Computed values

Crystal; Case; Functional; Remark; Percolation threshold energy for long-range hopping above the most stable site, charge state +2 [eV]
O-vacancy defect in a-In-Ga-Zn-O of metal composition In:Ga:Zn = 1:3:6 (atomic); 154-atom supercell, sample 6; r²SCAN; "a learned potential made the glass; not checked against measurements; corrected for the glass's own relaxation"; 1.40